compound & space group & system & theory & remark & result \\
\hline
V₃W₃Cr₂(010) surface & #71 & t_film = 10.7 Å & DFT (PBEsol) & - & WF 4.8 eV \\
V2MoTe6 & C2/m & - & rVV10 & - & cell volume per atom 26 Å^3/atom \\
Ta₃Ir₅ & #65 & V_{Ir}[0] (site 1 of 3), simulation box of 32 atoms & DFT (r2SCAN) & - & density of states within about 0.4 eV of the Fermi energy 0.618 states/eV per atom \\
orthorhombic RuB₂ & - & Si_{Ru}, with 12.5% silicon & EV93 & - & density of states within about 0.4 eV of the Fermi energy 0.261 states/eV per atom \\
Zn₃Al₂Te₆ & #146 & - & PET-OMat-S (machine-learned potential) & - & ΔHf -0.5 eV atom⁻¹ \\
CuAlSeTe & #24 & - & DFT (PBEsol) & - & G_Hill 26.71 GPa; Young's modulus (Voigt–Reuss–Hill average) 70.35 GPa; νH 0.317; longitudinal sound velocity vl (polycrystalline) 4.410 km/s; shear sound speed (polycrystalline) 2.283 km/s; Debye temperature from elastic wave velocities 263.6 K \\
Au₂Ag₇ & #162 & - & DFT-LDA & - & density of states within about 0.4 eV of the Fermi energy 0.257 states/eV per atom \\
HgZnS₂ & #33 & - & DFT (PBEsol) & - & lowest optical-branch frequency at the BZ center (negative for an imaginary mode) 31.10 cm⁻¹ \\
Ti3Ge2 & P4/mbm & (100) surface, 13.5 Å film & DFT (r2SCAN) & - & mean nearest-neighbor separation 2.587 angstrom; separation of the film's two opposite outermost atomic planes 12.15 angstrom; closest atom–atom distance 2.559 angstrom \\
HfTiSSe₃ & #6 & two-dimensional structure, 2-layer slab & r2SCAN+D3(BJ) & - & CBM depth below vacuum 5.5 eV \\
CoNiCuAl₂(112̄0) surface & #156 & t_film = 3.9 Å & DFT (r2SCAN) & - & WF 4.5 eV \\
Y8BTe4Se3 & R-3m & I substituting for Te (site 1 of 2), 1 in 8 & DFT (PBEsol) & - & substitution energy 0.3 eV \\
Hf₃Mn₂Ag & #123 & - & PET-OMat-S (machine-learned potential) & - & G_Hill 45.43 GPa; Young's modulus (Voigt–Reuss–Hill average) 121.6 GPa; second-order elastic constant C11 228.8 GPa; second-order elastic constant C12 81.47 GPa; second-order elastic constant C13 87.82 GPa; second-order elastic constant C33 167.1 GPa \\
YScAl₂N₄ & #160 & - & hybrid DFT (HSE06) & - & computed direct band gap 2.328 eV \\
AgZnGaSe₃(010) surface & #8 & t_film = 6.0 Å & hybrid DFT (HSE06) & - & mean nearest-neighbor separation 2.416 angstrom; separation of the film's two opposite outermost atomic planes 4.711 angstrom; closest atom–atom distance 2.321 angstrom \\
CeAl & - & film, in (110) orientation,, approx. thickness 9 Å, La instead of the outermost Ce & rVV10 & - & density of states within about 0.2 eV of the Fermi energy 2.353 states/eV per atom; spin polarisation near the Fermi level 47.69 %; maximum local spin moment 0.710 μB \\
Sc₃Ge₂ & #148 & - & HSE12s & - & density of states within about 0.4 eV of the Fermi energy 0.489 states/eV per atom \\
Ag₂TeS₂Se(010) surface & #36 & t_film = 8.4 Å & HISS & - & E_vac − E_VBM 6.4 eV \\
Ca₂CdSbBi & #36 & - & DFT-LDA & doubtful: it includes the strain energy of another functional's geometry & ΔHf -0.8 eV atom⁻¹ \\
Sr₄AuGa(101) surface & #123 & t_film = 11.1 Å & DFT (r2SCAN) & - & WF 2.6 eV \\
HfZrS₂Se₂ & #10 & Bi_{Se} (next to 3 Zr), site fraction 1/8 & DFT (PBEsol) & doubtful: it includes the strain energy of another functional's geometry & substitution energy 2.4 eV \\
ZrTiTe₄ & #10 & Ga_{Ti}, site fraction 1/4 & r2SCAN+rVV10 & - & substitution energy 2.5 eV \\
BaZnTiSe₄(100) surface & #125 & t_film = 16.3 Å & hybrid DFT (HSE06) & - & computed VBM–CBM gap 2.7 eV \\
Cs₂NaTiF₆ & #225 & V_{F}[0], simulation box of 30 atoms & DFT (PBEsol) & - & density of states within about 0.4 eV of the Fermi energy 0.426 states/eV per atom; spin polarisation near the Fermi level 97.28 %; total magnetic moment per cell 4 μB; maximum local spin moment 0.974 μB \\